[PBEsol] YRu2Ga2C [P4/mmm], neutral point defect v(Ga), 24-atom simulation cell, with respect to the elemental phases: defect formation energy = 1.41 eV
[PET-OMat-S (machine-learned potential)] SrLaRh2N2 [P-4m2], neutral point defect N(i), 24-atom simulation cell, with respect to the elemental phases: defect formation energy = 1.20 eV
[PBEsol] Pd4CuSn [C2/m], neutral point defect v(Cu), 36-atom simulation cell, with respect to the elemental phases: defect formation energy = 1.17 eV
[MS0] ordered Ba0.5Sr0.5ZnSn [P-3m1], neutral point defect Zn(Sn), 24-atom simulation cell, with respect to the elemental phases (remark: doubtful: it includes the strain energy of another functional's geometry): defect formation energy = 1.35 eV
[LDA] Ga3Al2P4Sb [Imm2], neutral P-on-Ga antisite (site 1 of 3), 50-atom cell, from the pure elements (remark: doubtful: it includes the strain energy of another functional's geometry): defect formation energy = 2.48 eV
[rev-vdW-DF2] Y5Rh2Pt [Fmmm], neutral point defect Y(i), 32-atom simulation cell, with respect to the elemental phases (remark: doubtful: it includes the strain energy of another functional's geometry): defect formation energy = 2.34 eV
[PBEsol] ZrNb3V8 [P3m1], neutral point defect Va(Nb) (next to 4 Nb and 12 V), 36-atom simulation cell, with respect to the elemental phases: defect formation energy = 5.57 eV
[r2SCAN] Ca8Pt5Au [I-4], neutral point defect v(Pt) (site 1 of 2), 28-atom simulation cell, with respect to the elemental phases: defect formation energy = 1.51 eV
[HSE06] YZrZn4 [F-43m], neutral point defect v(Y), 24-atom simulation cell, with respect to the elemental phases (remark: doubtful: it includes the strain energy of another functional's geometry): defect formation energy = 1.70 eV
[r²SCAN+SOC] ScRhGaAl4 [P4/mmm], neutral point defect Ga(i), 28-atom simulation cell, with respect to the elemental phases (remark: doubtful: a label or description may not fit the structure that was computed): defect formation energy = 1.99 eV
[PBEsol] NiTeO2 [P1], neutral point defect v(O) (site 7 of 8), 32-atom simulation cell, with respect to the elemental phases (remark: doubtful): defect formation energy = 2.16 eV
[r2SCAN] Co3Si [Pm-3m], neutral point defect v(Si), 32-atom host supercell, Co-rich regime: defect formation energy = 1.63 eV